At the HSE06-D3(BJ)//r2SCAN+rVV10 level, the reaction Zn(Me2amd)2* → Zn(Me2amd)2(g) (Me2amd = N,N'-dimethylacetamidinate) at the added Zn atom (originally bonded to 5 F) on ZnF2(110) with one added ZnF2 unit (1.65 nm² cell) (remark: not checked against measurements) shows a desorption energy (E_des) of the etch product of 2.89 eV. According to HSE06-D3(BJ)//r2SCAN+rVV10, the reaction Pb(Me2amd)* + F* → Pb vacancy + PbF(Me2amd)(g) (Me2amd = N,N'-dimethylacetamidinate) at a top Pb atom (originally bonded to 7 F) on β-PbF2(111) (1.35 nm² cell) (remark: not checked against measurements; may include a rearrangement of the surface; the vacancy's form may be peculiar to r2SCAN+rVV10) has a desorption energy (E_des) of the etch product of 2.35 eV. At the RPBE//r2SCAN+rVV10 level, the reaction Al(CF3COO)3* → Al vacancy + Al(CF3COO)3(g) at a top Al atom (originally bonded to 3 F and 3 O) on (0001) surface of fluorinated α-Al2O3, 10.2 F atoms/nm² (in a rebuilt form of the surface, 1.37 nm² cell) (remark: not checked against measurements; a state may be metastable; the surface has many rebuilt forms, and lower ones may exist) shows a desorption energy (E_des) of the etch product of 2.47 eV. At the RPBE//r2SCAN+rVV10 level, the reaction AlBr2* + F* → Al vacancy + AlFBr2(g) at a top Al atom (originally bonded to 6 F) on alpha-AlF3 (01-12), 6-fold coordinated site (1.92 nm² cell) (remark: not checked against measurements; a state may be metastable) shows a desorption energy (E_des) of the etch product of 2.00 eV. According to HSE06-D3(BJ)//r2SCAN+rVV10, the reaction Hf(HCOO)2* + 2 F* → Hf vacancy + HfF2(HCOO)2(g) at a top Hf atom (originally bonded to 6 F; already out on the surface, 6.3 Å from its lattice site) on fluorinated monoclinic HfO2(-111), with 18.3 F per nm² (in a rebuilt form of the surface, 1.31 nm² cell) (remark: not checked against measurements; includes a rearrangement of the surface; the surface has many rebuilt forms, and lower ones may exist; the surface is metastable, as it has a lower form) has a desorption energy (E_des) of the etch product of 3.45 eV. At the RPBE//r2SCAN+rVV10 level, the reaction Hf(HCOO)4* → Hf vacancy + Hf(HCOO)4(g) at a top Hf atom (originally bonded to 6 F) on a-HfOF2 (1.39 nm² cell) (remark: not checked against measurements; one site of one small amorphous model) shows a desorption energy (E_des) of the etch product of 0.50 eV. At the rev-vdW-DF2//r2SCAN+rVV10 level, the reaction Hf(NMe2)3* + F* → Hf vacancy + HfF(NMe2)3(g) at a top Hf atom (originally bonded to 6 F) on a-HfF4 (1.39 nm² cell) (remark: not checked against measurements; a state may be metastable; one site of one small amorphous model) shows a desorption energy (E_des) of the etch product of 2.49 eV. According to RPBE//r2SCAN+rVV10, the reaction HfH4* → Hf vacancy + HfH4(g) at a top Hf atom (originally bonded to 6 F) on HfF4(-111) (1.78 nm² cell) (remark: not checked against measurements) has a desorption energy (E_des) of the etch product of 2.59 eV. At the rev-vdW-DF2//r2SCAN+rVV10 level, the reaction La(HCOO)* + 2 Cl* → La vacancy + LaCl2(HCOO)(g) at a top La atom (originally bonded to 8 Cl) on LaCl3(10-10) (1.96 nm² cell) (remark: not checked against measurements) shows a desorption energy (E_des) of the etch product of 4.58 eV. According to ωB97M-V//r2SCAN+rVV10, the reaction Sn(CF3COO)4* → Sn vacancy + Sn(CF3COO)4(g) at a top Sn atom (originally bonded to 5 O and 1 F) on fluorinated (110)-oriented rutile SnO2 with a surface fluorine concentration of 9.3 atoms nm⁻² (1.29 nm² cell) (remark: not checked against measurements; a state may be metastable; sensitive to the slab's thickness) has a desorption energy (E_des) of the etch product of 3.66 eV. At the ωB97M-V//r2SCAN+rVV10 level, the reaction Li(en)* + F* → Li vacancy + LiF(en)(g) (en = ethylenediamine) at a top Li atom (originally bonded to 5 F) on LiF(100) (1.18 nm² cell) (remark: not checked against measurements) shows a desorption energy (E_des) of the etch product of 3.43 eV. At the ωB97M-V//r2SCAN+rVV10 level, the reaction Ag(PMe3)* + Cl* → Ag vacancy + AgCl(PMe3)(g) at a top Ag atom (originally bonded to 4 Cl) on AgCl(100) (1.81 nm² cell) (remark: not checked against measurements; the whole slab distorted, so it may not be the real surface) shows a desorption energy (E_des) of the etch product of 2.66 eV. According to ωB97M-V//r2SCAN+rVV10, the reaction Ga(PMe3)2* + 3 F* → Ga vacancy + GaF3(PMe3)2(g) at a top Ga atom (originally bonded to 5 F) on amorphous GaF3 (1.39 nm² cell) (remark: not checked against measurements; one site of one small amorphous model) has a desorption energy (E_des) of the etch product of 4.15 eV. According to r2SCAN+rVV10, the reaction YH2* + F* → Y vacancy + YH2F(g) at a top Y atom (originally bonded to 3 O and 3 F) on fluorinated (111) surface of cubic bixbyite Y2O3, 3.1 F atoms/nm² (1.94 nm² cell) (remark: not checked against measurements) has a desorption energy (E_des) of the etch product of 8.67 eV. At the rev-vdW-DF2//r2SCAN+rVV10 level, the reaction Sc(TMEDA)* + 3 F* → Sc vacancy + ScF3(TMEDA)(g) (TMEDA = tetramethylethylenediamine) at a top Sc atom (originally bonded to 6 F) on ScF3(100) (6-fold coordinated site) (1.62 nm² cell) (remark: not checked against measurements; includes a rearrangement of the surface; the vacancy's form may be peculiar to r2SCAN+rVV10) shows a desorption energy (E_des) of the etch product of 4.40 eV. According to r2SCAN+rVV10, the reaction Fe(hfac)2* + F* → Fe vacancy + FeF(hfac)2(g) at a top Fe atom (originally bonded to 5 F) on (01-12) FeF3 at the fivefold site (1.33 nm² cell) (remark: not checked against measurements; a state may be metastable; crowded by its periodic images) has a desorption energy (E_des) of the etch product of 3.26 eV. At the RPBE//r2SCAN+rVV10 level, the reaction NiCl2(CO)* + 2 H* (on O) → Ni vacancy holding 2 H + NiCl2(CO)(g) at a top Ni atom (originally bonded to 5 O) on clean NiO(100) (1.38 nm² cell) (remark: not checked against measurements; a state may be metastable; another spin state is close in energy) shows a desorption energy (E_des) of the etch product of 1.49 eV. According to HSE06-D3(BJ)//r2SCAN+rVV10, the reaction Pd(N2H4)* + 2 Cl* → Pd vacancy + PdCl2(N2H4)(g) at a top Pd atom (originally bonded to 4 Cl) on α-PdCl2(110) surface (1.55 nm² cell) (remark: not checked against measurements) has a desorption energy (E_des) of the etch product of 4.13 eV. According to RPBE//r2SCAN+rVV10, the reaction In(dmae)2* + F* → In vacancy + InF(dmae)2(g) (dmae = 2-dimethylaminoethoxide) at a top In atom (originally bonded to 6 F) on InF3(01-12) (1.17 nm² cell) (remark: not checked against measurements) has a desorption energy (E_des) of the etch product of 1.83 eV. At the HSE06-D3(BJ)//r2SCAN+rVV10 level, the reaction SnH2* + 2 F* → Sn vacancy + SnH2F2(g) at a top Sn atom (originally bonded to 6 F) on SnF4(001) (1.65 nm² cell) (remark: not checked against measurements; a state may be metastable) shows a desorption energy (E_des) of the etch product of 4.07 eV. At the r2SCAN+rVV10 level, the reaction Sr(PEt3)* + 2 F* → Sr vacancy + SrF2(PEt3)(g) at a top Sr atom (originally bonded to 7 F) on SrF2(111) (1.29 nm² cell) (remark: not checked against measurements) shows a desorption energy (E_des) of the etch product of 6.70 eV. At the HSE06-D3(BJ)//r2SCAN+rVV10 level, the reaction Mg(CH3)* + F* → Mg vacancy + MgF(CH3)(g) at a top Mg atom (originally bonded to 3 O and 3 F) on fluorinated MgO(111), with 13.1 F per nm² (1.22 nm² cell) (remark: not checked against measurements) shows a desorption energy (E_des) of the etch product of 6.09 eV. At the ωB97M-V//r2SCAN+rVV10 level, the reaction Ba(Me2amd)* + F* → Ba vacancy + BaF(Me2amd)(g) (Me2amd = N,N'-dimethylacetamidinate) at a top Ba atom (originally bonded to 7 F) on BaF2(111) (1.48 nm² cell) (remark: not checked against measurements) shows a desorption energy (E_des) of the etch product of 5.51 eV. According to HSE06-D3(BJ)//r2SCAN+rVV10, the reaction CoBr2* → CoBr2(g) at the added Co atom (originally bonded to 4 Cl) on CoCl2(10-14) with one added CoCl2 unit (1.49 nm² cell) (remark: not checked against measurements) has a desorption energy (E_des) of the etch product of 1.38 eV. According to ωB97M-V//r2SCAN+rVV10, the reaction Mn(CH3CN)* + 2 Cl* → Mn vacancy + MnCl2(CH3CN)(g) at a top Mn atom (originally bonded to 5 Cl) on MnCl2(10-14) (1.58 nm² cell) (remark: not checked against measurements) has a desorption energy (E_des) of the etch product of 3.07 eV.